First-principles data

## Li2Ba2O3 (I4/mmm, tetragonal)
DD-RSH-CAM with spin-orbit coupling results
calculated bandgap energy: 4.77 eV

## Ca2Mn3F10 (R-3m)
r²SCAN+U results
mass density: 3.92 g/cm³
energy above the convex hull of competing phases: 26 meV/atom

## Cs3Cd2VS6 (C2/c, monoclinic)
r²SCAN+rVV10 results
magnetization M: 0.00 μ_B/atom

## BaPdAl2O5 (Pmmn)
r²SCAN results
heat of formation: -2.58 eV per atom

## TiFeAl2 (I4/mmm, tetragonal), (111) surface
r²SCAN results
remark: perhaps lowered by a distortion
surface energy γ: 1.58 J m-2

## La2YS5 (P21/m, monoclinic), spin-unpolarized
r²SCAN+rVV10 results
mass density: 4.60 g/cm³
atomization energy per atom: 5.84 eV per atom

## W2O5I2 (C2/c, monoclinic)
r²SCANh results
V/N: 20.4 A^3/atom

## Co5Zn4 (I4/mmm, tetragonal)
r²SCAN results
heat of formation: 0.03 eV per atom